Simulation summary

Within rVV10, a neutral vacancy on the tellurium sublattice (site 3 of 5) in monoclinic Bi$_3$SSbTe$_5$ (Cm, no. 8) (30-atom cell) is found to have an average outward displacement of the defect's nearest neighbors of -0.121 Å and a maximum host-atom displacement of 0.133 Å.

Within r2SCAN meta-GGA, the (100) surface of tetragonal Ga$_3$Re (P4$_2$/mnm, no. 136) (9.7 Å film) is found to have a work function φ of 4.41 eV.

Calcium at the niobium position (6-fold site) in tetragonal Nb$_3$Si$_2$ (P4/mbm, no. 127) (1 in 18) was studied in DFT (PBEsol), where its near-Fermi-level density of states (DOS, window half-width ≈ 0.4 eV) equals 0.524 states/eV per atom.

A neutral zinc-on-cadmium antisite (site 1 of 3) in trigonal Cd$_3$MgSe$_6$Zn$_2$ (P3m1, no. 156) (48-atom cell, from the pure elements) was studied in DFT (PBEsol), where its E$_f$ equals -0.19 eV.

Within DFT (PBEsol), the (11-20) surface of CdZn2Se3 (P3m1) (4.1 Å film) is found to have an electron affinity of 3.61 eV.

Within HSE06 hybrid DFT, the (101) surface of tetragonal Ba$_3$Ni$_2$O$_6$ (I4/mmm, no. 139) (11.4 Å film) is found to have a largest atomic spin magnetic moment of 1.875 μ_B.

Within r2SCAN meta-GGA, cubic BIr$_6$Sc$_2$ (Fm-3m, no. 225) is found to have a cell volume per atom of 14.3 Å^3/atom.

The (001) surface of tetragonal Au$_2$CaMg$_4$ (P4$_2$/mnm, no. 136) (11.1 Å film) was studied in HSE06 hybrid DFT, where its work function φ equals 3.66 eV.